## amorphous 1:4:1 indium-gallium-zinc oxide, O atom (bonded to 1 In and 2 Ga; 3.13 Å from the defect) at an O vacancy holding two H (charge +2; as one H on metal and a hydroxyl; the missing O was bonded to 3 Ga; nearest metals Ga at 1.8 Å, Ga at 2.4 Å, Ga at 2.8 Å, Ga at 2.9 Å and Ga at 3.1 Å)
r²SCAN results
remark: such values missed their lab check; a learned potential made the glass
nuclear quadrupole coupling constant C_Q of ¹⁷O: 5.17 MHz
asymmetry ηQ of the quadrupole coupling tensor: 0.78

## gas-phase dissociative ionization e⁻ + WCpH2 → WH2 + Cp⁺ + 2 e⁻
B2GP-PLYP-D3(BJ)//ωB97X-D3(BJ) results
remark: not checked against measurements; a ground state's spin is unsure
reaction threshold energy from thermochemistry at 0 K: 12.66 eV